{"compound": "FeCu2Al7", "space_group": "P4/mnc", "observed": "density = 4.3 g/cm³ (tetragonal, β(FeCu))", "method": "r2SCAN", "G-modulus [GPa]": 79.8, "E-modulus [GPa]": 197, "negative ratio of transverse to axial strain": 0.23, "mass density [g/cc]": 4.29, "bulk modulus [GPa]": 123, "elastic anisotropy index Aᵁ": 0.12}
{"compound": "CrRh7", "space_group": "Fm-3m", "method": "r2SCAN", "G-modulus [GPa]": 155, "E-modulus [GPa]": 387, "negative ratio of transverse to axial strain": 0.25, "mass density [g/cc]": 11.7, "bulk modulus [GPa]": 258, "elastic anisotropy index Aᵁ": 0.36}
{"compound": "monoclinic Sr₂Ru₂Ga₃", "space_group": "C2/m", "method": "r2SCAN", "G-modulus [GPa]": 34.0, "E-modulus [GPa]": 88.4, "negative ratio of transverse to axial strain": 0.30, "mass density [g/cc]": 6.46, "bulk modulus [GPa]": 70.0, "elastic anisotropy index Aᵁ": 2.2}
{"compound": "hexagonal Er₃CuSnS₇", "space_group": "P6₃", "method": "r2SCAN", "G-modulus [GPa]": 31.7, "E-modulus [GPa]": 82.1, "negative ratio of transverse to axial strain": 0.30, "mass density [g/cc]": 6.02, "bulk modulus [GPa]": 66.8, "elastic anisotropy index Aᵁ": 0.16}
{"compound": "triclinic C₁₀H₁₆N₂S₄", "space_group": "P1̄", "method": "r2SCAN+rVV10", "G-modulus [GPa]": 4.4, "E-modulus [GPa]": 11.6, "negative ratio of transverse to axial strain": 0.33, "mass density [g/cc]": 1.52, "bulk modulus [GPa]": 10.9, "elastic anisotropy index Aᵁ": 4.3}
{"compound": "tetragonal YMgSb₂", "space_group": "P4/nmm", "method": "r2SCAN+rVV10", "G-modulus [GPa]": 34.3, "E-modulus [GPa]": 86.2, "negative ratio of transverse to axial strain": 0.26, "mass density [g/cc]": 5.79, "bulk modulus [GPa]": 59.3, "elastic anisotropy index Aᵁ": 0.15}
{"compound": "Mg2MnVN4", "space_group": "Pmn21", "method": "r2SCAN", "G-modulus [GPa]": 46.8, "E-modulus [GPa]": 126, "negative ratio of transverse to axial strain": 0.34, "mass density [g/cc]": 3.72, "bulk modulus [GPa]": 123, "elastic anisotropy index Aᵁ": 2.1}
{"compound": "trigonal KLiTcCl₆", "space_group": "P3̄1c", "method": "r2SCAN+rVV10", "G-modulus [GPa]": 8.2, "E-modulus [GPa]": 21.4, "negative ratio of transverse to axial strain": 0.30, "mass density [g/cc]": 2.51, "bulk modulus [GPa]": 17.2, "elastic anisotropy index Aᵁ": 2.0}
{"compound": "B27-TiB", "observed": "Young's modulus = 371 GPa, density = 4.5 g/cm³", "method": "r2SCAN", "G-modulus [GPa]": 202, "E-modulus [GPa]": 462, "negative ratio of transverse to axial strain": 0.14, "mass density [g/cc]": 4.60, "bulk modulus [GPa]": 215, "elastic anisotropy index Aᵁ": 0.10}
{"compound": "tetragonal Mg₂SeS", "space_group": "P4̄m2", "method": "r2SCAN", "G-modulus [GPa]": 19.4, "E-modulus [GPa]": 51.9, "negative ratio of transverse to axial strain": 0.34, "mass density [g/cc]": 2.71, "bulk modulus [GPa]": 54.4, "elastic anisotropy index Aᵁ": 1.3}
{"compound": "monoclinic Nb₂V₅Mo₅", "space_group": "C2/m", "method": "r2SCAN", "G-modulus [GPa]": 62.5, "E-modulus [GPa]": 171, "negative ratio of transverse to axial strain": 0.37, "mass density [g/cc]": 8.49, "bulk modulus [GPa]": 212, "elastic anisotropy index Aᵁ": 1.1}
{"compound": "BaTaSbS6", "space_group": "P312", "method": "r2SCAN+rVV10", "G-modulus [GPa]": 12.3, "E-modulus [GPa]": 33.8, "negative ratio of transverse to axial strain": 0.37, "mass density [g/cc]": 4.31, "bulk modulus [GPa]": 39.2, "elastic anisotropy index Aᵁ": 7.1}
{"compound": "tetragonal Rb₄H₂S", "space_group": "I4₁/amd", "method": "r2SCAN+rVV10", "G-modulus [GPa]": 8.3, "E-modulus [GPa]": 21.1, "negative ratio of transverse to axial strain": 0.27, "mass density [g/cc]": 2.79, "bulk modulus [GPa]": 15.2, "elastic anisotropy index Aᵁ": 1.0}
{"compound": "orthorhombic HfZrRhCu", "space_group": "Amm2", "method": "r2SCAN", "G-modulus [GPa]": 26.9, "E-modulus [GPa]": 76.1, "negative ratio of transverse to axial strain": 0.41, "mass density [g/cc]": 10.3, "bulk modulus [GPa]": 139, "elastic anisotropy index Aᵁ": 21}
{"compound": "triclinic Mg₄IrSn", "space_group": "P1̄", "method": "r2SCAN", "G-modulus [GPa]": 14.8, "E-modulus [GPa]": 39.6, "negative ratio of transverse to axial strain": 0.34, "mass density [g/cc]": 5.14, "bulk modulus [GPa]": 37.7, "elastic anisotropy index Aᵁ": 4.6}
{"compound": "rhombohedral Ba₃Rh₂O₉", "space_group": "R3̄c", "method": "r2SCAN", "G-modulus [GPa]": 35.4, "E-modulus [GPa]": 92.7, "negative ratio of transverse to axial strain": 0.31, "mass density [g/cc]": 6.31, "bulk modulus [GPa]": 78.7, "elastic anisotropy index Aᵁ": 0.69}
{"compound": "KBaMnO4", "space_group": "Pnma", "method": "r2SCAN+U", "G-modulus [GPa]": 23.4, "E-modulus [GPa]": 61.4, "negative ratio of transverse to axial strain": 0.31, "mass density [g/cc]": 4.23, "bulk modulus [GPa]": 53.8, "elastic anisotropy index Aᵁ": 0.61}
{"compound": "orthorhombic Y₃Zn₁₁", "space_group": "Immm", "method": "r2SCAN", "G-modulus [GPa]": 40.9, "E-modulus [GPa]": 106, "negative ratio of transverse to axial strain": 0.29, "mass density [g/cc]": 6.71, "bulk modulus [GPa]": 84.5, "elastic anisotropy index Aᵁ": 1.9}
{"compound": "monoclinic C₁₃H₆O₄S₅", "space_group": "Cm", "method": "r2SCAN+rVV10", "G-modulus [GPa]": 5.8, "E-modulus [GPa]": 15.0, "negative ratio of transverse to axial strain": 0.30, "mass density [g/cc]": 1.77, "bulk modulus [GPa]": 11.7, "elastic anisotropy index Aᵁ": 5.3}
{"compound": "hexagonal Mg₁₄SnSb", "space_group": "P6̄m2", "method": "r2SCAN", "G-modulus [GPa]": 19.5, "E-modulus [GPa]": 50.9, "negative ratio of transverse to axial strain": 0.30, "mass density [g/cc]": 2.67, "bulk modulus [GPa]": 43.2, "elastic anisotropy index Aᵁ": 0.33}
{"compound": "CaYAgTe3", "space_group": "Pnma", "method": "r2SCAN+rVV10", "G-modulus [GPa]": 19.5, "E-modulus [GPa]": 50.6, "negative ratio of transverse to axial strain": 0.29, "mass density [g/cc]": 5.80, "bulk modulus [GPa]": 40.5, "elastic anisotropy index Aᵁ": 0.84}
{"compound": "orthorhombic Ru₂Zn₃Sn₂", "space_group": "Pnma", "method": "r2SCAN", "G-modulus [GPa]": 67.9, "E-modulus [GPa]": 174, "negative ratio of transverse to axial strain": 0.28, "mass density [g/cc]": 9.03, "bulk modulus [GPa]": 131, "elastic anisotropy index Aᵁ": 0.13}
{"compound": "CH5FO4PSc", "space_group": "P212121", "method": "r2SCAN+rVV10", "G-modulus [GPa]": 27.6, "E-modulus [GPa]": 59.8, "negative ratio of transverse to axial strain": 0.08, "mass density [g/cc]": 2.29, "bulk modulus [GPa]": 23.1, "elastic anisotropy index Aᵁ": 1.3}
{"compound": "Zr6InBi", "space_group": "Amm2", "method": "r2SCAN", "G-modulus [GPa]": 43.6, "E-modulus [GPa]": 114, "negative ratio of transverse to axial strain": 0.31, "mass density [g/cc]": 7.93, "bulk modulus [GPa]": 98.1, "elastic anisotropy index Aᵁ": 0.42}